With r2SCAN+rVV10, we obtain for the point defect V_Mo^{×} in molybdenum tetrabromide (space group C2/m) (Mo-rich case, periodic cell with 30 atoms) (remark: doubtful: the cell, or its vacuum, may be too small for this result) a formation energy of 3.5 eV. With GAM, we obtain for the point defect Se_i^{×} in TiSn2PtSe8 (space group P1) (pure-element reservoirs, 24-atom supercell) (remark: doubtful: it includes the strain energy of another functional's geometry) a formation energy of 1.6 eV. With PBEsol, we obtain for a neutral Ti vacancy in TiV3 (space group Fm-3m) (32-atom cell, V-rich) a formation energy of 2.0 eV. Calculations on the point defect V_Sr^{×} in SrAl (space group Cmcm) (Al-rich case, periodic cell with 32 atoms) with PET-MAD-S 1.6 (machine-learned potential) yield a formation energy of 0.8 eV. Calculations on a neutral P vacancy (site 5 of 6) in GaB2P3 (space group P3m1) (48-atom cell, from the pure elements) with LDA (remark: doubtful: it includes the strain energy of another functional's geometry) yield a formation energy of 3.3 eV. Calculations on a neutral Te-on-Cu antisite (site 1 of 3) in Cu6TaVTe8 (space group P-4m2) (32-atom cell, from the pure elements) with HSE06 (remark: doubtful: it includes the strain energy of another functional's geometry) yield a formation energy of 3.1 eV. Calculations on a neutral Sb vacancy (site 1 of 4) in In2Al5Sb7 (space group Imm2) (28-atom cell, from the pure elements) with PBEsol yield a formation energy of 2.6 eV. Calculations on the point defect V_Rh^{×} in CaRh3O4 (space group Pm-3n) (pure-element reservoirs, 32-atom supercell) with r²SCAN yield a formation energy of 1.5 eV. Calculations on a neutral Zn vacancy (next to 4 Pd and 4 Zn) in TiPdZn2 (space group F-43m) (32-atom cell, from the pure elements) with HSE06 (remark: doubtful: it includes the strain energy of another functional's geometry) yield a formation energy of 2.3 eV. With PBEsol, we obtain for a neutral In vacancy in Pt5InGe (space group P4/mmm) (28-atom cell, from the pure elements) a formation energy of 3.5 eV. With r²SCAN, we obtain for the point defect V_F^{×} in MoZnInF6 (space group P312) (pure-element reservoirs, 27-atom supercell) a formation energy of 5.3 eV. With MACE-MPA-0+D3(BJ) (machine-learned potential), we obtain for the point defect Ti_Zr^{×} (site 2 of 2) in Zr2TiSn2Se10 (space group P3m1) (pure-element reservoirs, 45-atom supercell) a formation energy of 0.9 eV. With r2SCAN+D4+SOC, we obtain for the point defect Rb_Ag^{×} in Cs3RbAg2P2 (space group Pm) (pure-element reservoirs, 32-atom supercell) a formation energy of 1.5 eV. Calculations on a neutral Ag-on-Cu antisite in L12 AgCu3 (space group Pm-3m) (32-atom cell, Ag-rich) with r2SCAN+rVV10 (remark: doubtful: it includes the strain energy of another functional's geometry) yield a formation energy of 0.3 eV. With PET-OMat-S (machine-learned potential), we obtain for a neutral In-on-Cu antisite in CuInCl4 (space group I-4) (30-atom cell, from the pure elements) (remark: doubtful: it relaxed to a cell whose proportions differ from the given one's by over 8%) a formation energy of -0.5 eV. Calculations on the point defect V_Ni^{×} (next to 4 Ga and 8 Ni) in FeNi6Ga (space group P4/mmm) (pure-element reservoirs, 32-atom supercell) with PBEsol yield a formation energy of 1.3 eV. Calculations on the point defect C_i^{×} in Ta4WC2N3 (space group P3m1) (pure-element reservoirs, 40-atom supercell) with MACE-MPA-0 (machine-learned potential) yield a formation energy of 2.9 eV. With PET-OMat-S (machine-learned potential), we obtain for the point defect N_i^{×} in cubic Laves phase CaRh2 (Ca-rich case, periodic cell with 24 atoms) a formation energy of 0.2 eV. With HSE06, we obtain for the point defect V_Sn^{×} in Ca6Sn2O (space group Fm-3m) (pure-element reservoirs, 36-atom supercell) (remark: doubtful: it includes the strain energy of another functional's geometry) a formation energy of 4.3 eV. With r2SCAN+D3(BJ)-ATM, we obtain for a neutral Zn-on-Y antisite (next to 6 Ga and 1 Zn) in Y4ZnGa3 (space group Pmm2) (32-atom cell, from the pure elements) a formation energy of 2.1 eV. With SevenNet-l3i5 (machine-learned potential), we obtain for the point defect S_i^{×} in CaCu3S3 (space group R-3) (pure-element reservoirs, 28-atom supercell) a formation energy of 1.0 eV. Calculations on a neutral Cs vacancy in Cs2NaNbOF5 (space group I4mm) (30-atom cell, from the pure elements) with LDA (remark: doubtful: it includes the strain energy of another functional's geometry) yield a formation energy of 1.9 eV. Calculations on the point defect S_Te^{×} (next to 4 Cd) in PbCd5S3Te3 (space group Cm) (pure-element reservoirs, 36-atom supercell) with PET-OMAD-S+D3(BJ) (machine-learned potential) yield a formation energy of -0.6 eV. With r²SCAN, we obtain for a neutral In interstitial in Pd8In2Bi (space group P4/mmm) (33-atom cell, from the pure elements) a formation energy of 0.2 eV. Calculations on the point defect V_Al^{×} in In2Al2AsSb3 (space group P-4m2) (pure-element reservoirs, 32-atom supercell) with r²SCAN yield a formation energy of 3.0 eV. With PBEsol, we obtain for the point defect V_Ga^{×} (site 1 of 3) in Ga7N3As4 (space group R3) (pure-element reservoirs, 42-atom supercell) (remark: doubtful) a formation energy of 2.4 eV. With PET-OMat-S (machine-learned potential), we obtain for a neutral Mn vacancy (next to 2 Co, 9 Ni and 1 Pt) in Mn3Co2Pt2Ni5 (space group Pm) (24-atom cell, from the pure elements) a formation energy of 2.3 eV. Calculations on the point defect Ge_Ti^{×} (next to 4 Ge and 1 Si) in Ti2V2GeSi (space group P4mm) (pure-element reservoirs, 24-atom supercell) with MACE-MPA-0 (machine-learned potential) yield a formation energy of 3.1 eV. With r²SCAN, we obtain for a neutral Fe vacancy (site 1 of 2) in Tl2Fe3S4 (space group C2/m) (36-atom cell, from the pure elements) (remark: doubtful: the cells may be in different spin or electronic states, so their differences needn't come from the stated change) a formation energy of -5.0 eV. With r²SCAN, we obtain for the point defect V_Ag^{×} (site 2 of 5) in Au5Ag7 (space group Pmm2) (Ag-rich case, periodic cell with 36 atoms) a formation energy of 0.9 eV. With HSE06, we obtain for the point defect V_Ge^{×} (site 2 of 4) in Sn5Ge7 (space group P2) (Sn-rich case, periodic cell with 24 atoms) (remark: doubtful: it includes the strain energy of another functional's geometry) a formation energy of 1.9 eV. Calculations on the point defect V_C^{×} in Zr3AlCN (space group P-3m1) (pure-element reservoirs, 36-atom supercell) with PBEsol yield a formation energy of 2.5 eV.